Within PET-OMat-S (machine-learned potential), Al4SbAs3 (P3m1, no. 156) is found to have an E_f of -0.4 eV/atom.
CoTiAl (F-43m, no. 216) was studied in SevenNet-l3i5 (machine-learned potential), where its E_f equals 0.2 eV/atom.
Within r²SCAN, cubic CsPbCl3 (Pm-3m) is found to have an E_f of -1.8 eV/atom.
Ru3Co2Ni (Cmmm) was studied in GGA-PBEsol, where its E_f equals 0.2 eV/atom.